Simulation summary

PBE predicts that orthorhombic ordered Sc₀.₅In₀.₂₅Al₀.₂₅N [Pmmm, orthorhombic] has a maximum distance from N to its first-shell neighbors of 2.366 Å. PBE predicts that Sc3InN4 [C2/m] (-3% biaxial strain in the (001) plane) has a maximum distance from N to its first-shell neighbors of 2.392 Å and a strain component in the direction normal to (001) of 2.068 %. PBE gives orthorhombic TaW₃N₄ (tantalum tungsten nitride) [Amm2, orthorhombic] a maximum distance from N to its first-shell neighbors of 2.233 Å. r²SCAN predicts that monoclinic YSc₄GaN₆ (yttrium scandium gallium nitride) [Cm, monoclinic] (-0.5% (100) biaxial strain) has a maximum distance from N to its first-shell neighbors of 2.562 Å and a strain component in the direction normal to (100) of 0.246 %. PBEsol gives monoclinic InGaAlN₃ (indium gallium aluminum nitride) [Cm, monoclinic] (+1.5% (001) biaxial strain) a maximum distance from N to its first-shell neighbors of 2.163 Å and a strain component in the direction normal to (001) of -1.294 %. PBE gives orthorhombic CN₃Ti₄ [Cmmm, orthorhombic] (uniaxial strain ε = +3.6% along [001]) a maximum distance from N to its first-shell neighbors of 2.176 Å and a mean strain normal to the load axis of -0.748 %. PBE gives YScGa2N4 [Cm] (at 9 GPa) a maximum distance from N to its first-shell neighbors of 2.309 Å and a (V − V_0)/V_0 of -5.567 %. PBEsol gives orthorhombic Al₂Ge₃N₈Zn₃ [Cmm2, orthorhombic] a maximum distance from N to its first-shell neighbors of 2.180 Å. PBE gives HfTiN [Cmmm] (-3% biaxial strain in the (010) plane) a maximum distance from N to its first-shell neighbors of 2.226 Å and a strain component in the direction normal to (010) of 1.778 %. r2SCAN+D3(BJ) gives orthorhombic AlB₃N₄ [Imm2, orthorhombic] (external pressure of 3 GPa) a maximum distance from N to its first-shell neighbors of 1.559 Å and a (V − V_0)/V_0 of -6.902 %. PBE gives orthorhombic ordered Hf₀.₇₅Zr₀.₂₅N [Cmmm, orthorhombic] (external pressure of 3 GPa) a maximum distance from N to its first-shell neighbors of 2.300 Å and a (V − V_0)/V_0 of -1.104 %. PBE+D3(BJ) predicts that α-titanium nitride bromide has a maximum distance from N to its first-shell neighbors of 2.006 Å. PBE gives monoclinic ordered Ge₁.₅Sn₁.₅N₄ [Pm, monoclinic] (uniaxial strain ε = +2% along [001]) a maximum distance from N to its first-shell neighbors of 2.111 Å and a mean strain normal to the load axis of -0.639 %. rev-vdW-DF2 gives orthorhombic B₇InN₈ [Amm2, orthorhombic] a maximum distance from N to its first-shell neighbors of 1.572 Å. PBEsol predicts that orthorhombic YSc₂In₂N₅ (yttrium scandium indium nitride) [Immm, orthorhombic] (-1% (100) biaxial strain) has a maximum distance from N to its first-shell neighbors of 2.336 Å and a strain component in the direction normal to (100) of 0.550 %. PBE gives Hf2ZrTi2N5 [Cm] (+1.2% biaxial strain in the (010) plane) a maximum distance from N to its first-shell neighbors of 2.322 Å and a strain component in the direction normal to (010) of -0.560 %.